Simulation summary

Crystal  Case  Functional  Remark  Result
elementary step CH₃CHC(O)CHCHCCH* + O* → CH₂CHC(O)CHCHCCH* + OH* on Mo(110)  -  r2SCAN+rVV10//rev-vdW-DF2  not checked against measurements  reaction energy (each species adsorbed separately) 0.49 eV
Si(001) 2×1 surface without co-adsorbates  reaction Cl* + H* → HCl(g) (recombinative desorption) at facing atoms of two dimer rows (Ge-Cl and Ge-H), 2.36 nm² cell  r2SCAN+rVV10  not checked against measurements; a state with two lone dangling bonds may have a lower, spin-polarized form  reaction energy (to the separated products) 1.81 eV; reaction energy (to the adsorbed products, before desorption) 1.41 eV; desorption energy of the gaseous product 0.40 eV
cyclo[CH(O)CH₂CHCHCHCH₂CH₂CH]* → cyclo[CH(O)CH₂CHCHCHCHCH₂CH]* + H* on Cu(111)  -  r2SCAN+rVV10//rev-vdW-DF2  not checked against measurements  reaction energy (each species adsorbed separately) 0.03 eV
NH₃* + O* -> NH₂* + OH* on Ni/Si-terminated NiSi (111)  -  RPBE//rev-vdW-DF2  not checked against measurements  reaction energy (each species adsorbed separately) -0.14 eV
*CH₃ decomposition to *CH₂ + *H over Rh(111) already covered by 7.9 CH₃/nm²  1.01 nm² cell  r2SCAN+rVV10//rev-vdW-DF2  not checked against measurements; the layer rearranges into a higher form than its reference, and a lower one may exist; the search may have missed a lower arrangement of the layer; the slab's lower magnetic state isn't used  reaction energy (each species adsorbed separately) 0.13 eV
elementary step CCHCHCHO* + O* → CCHCHCO* + OH* on Ru(10-11)  -  optB88-vdW//rev-vdW-DF2  not checked against measurements  reaction energy (each species adsorbed separately) 0.20 eV
amorphous WO₃ with an OH density of 4.1 nm⁻², as a model of native W oxide  reaction O-[C3H9Si]* + Hf(NMe2)4 → O-Hf(NMe2)3* + [C3H9Si]NMe2 (Hf(NMe2)4 = tetrakis(dimethylamido)hafnium) at a full inhibitor layer of (dimethylamino)trimethylsilane (bound by SiMe3(NMe2) + H* → SiC3H9* + C2H7N; 2.7 per nm²), less one molecule per cell,, 1.46 nm² cell  r2SCAN+rVV10  not checked against measurements; one patch of a glass that a learned potential made  reaction energy (from the separated reactants to the adsorbed products) -0.03 eV; reaction energy (from the separated reactants to the separated products) -0.82 eV
dissociation of surface-bound cyclo[CH(SiH)CHCHCHCH] into cyclo[CH(Si)CHCHCHCH]* and H* on Mo₃Si(110) terminated by Si  -  optB88-vdW//rev-vdW-DF2  not checked against measurements  reaction energy (each species adsorbed separately) 0.28 eV
decomposition CHNH₂* → CNH₂* + H* over MnP-structured RhSi (011), Si termination, axes b < a < c  -  optB88-vdW//rev-vdW-DF2  not checked against measurements  reaction energy (each species adsorbed separately) 0.53 eV
a-C:H with 36 at.% H (modeled as C₉₆H₅₄)  reaction C=C + H2O → C(OH)-CH of one molecule with one C=C bond, at one 1.34 Å bond picked as typical, with the attacked C bonded to 1 H and 2 C, and the double bond's other C to 3 C at angles of 117° and 126° to the bond  r2SCAN on r2SCAN+rVV10 geometries  the same calculation in r2SCAN+rVV10 missed its lab check on reaction energies; the glass is a bond-switching model  reaction energy (from the free gas and the empty glass, negative if favourable) 1.07 eV
surface reaction Ta(CH₃O)(NH₃)(ads) → Ta(CH₃OH)(NH₂)(ads) on N-terminated ε-TaN(10-11)  -  r2SCAN+rVV10//rev-vdW-DF2  this method puts whole depositions too far uphill  reaction energy (each species adsorbed separately) 0.57 eV
CH₃NCH₂* → CH₃NCH* + H* on Co/Si-terminated CoSi(100)  -  RPBE//rev-vdW-DF2  not checked against measurements  reaction energy (each species adsorbed separately) 0.17 eV
amorphous SiO₂ with 4.1 OH groups per square nanometer  reaction O-H* + O-SiPh(OMe)2* → (O)2SiPh(OMe)* + MeOH (later ligand exchange; following O-H* + SiPh(OMe)3 → O-SiPh(OMe)2* + MeOH; the grafted Si is bonded to one O of the surface), 1.45 nm² cell  HSE06-D3(BJ)//r2SCAN+rVV10  not checked against measurements; may be largely strain; one patch of a glass that a learned potential made  reaction energy (to the separated products) 1.49 eV; reaction energy (to the adsorbed products, before desorption) 1.12 eV; desorption energy of the gaseous product 0.36 eV
reaction CHNH2* → CHNH* + H* on Si-terminated ZrSi2(021) (axes c < a < b)  -  optB88-vdW//rev-vdW-DF2  not checked against measurements  reaction energy (each species adsorbed separately) -0.32 eV
cleavage of Pt(CH₃)(CO)₂* into Pt(CH₃)(CO)* and CO* on PtSi(011) terminated by Si (axis convention b < a < c)  -  rev-vdW-DF2  this method puts whole depositions too far uphill; a pose with a barely broken bond is lower  reaction energy (each species adsorbed separately) -0.14 eV
surface reaction NH₃_ads + O_ads → NH₂_ads + OH_ads on Si-terminated TaSi₂(10-12)  -  r2SCAN+rVV10//rev-vdW-DF2  not checked against measurements; the surface itself rearranges  reaction energy (each species adsorbed separately) -0.14 eV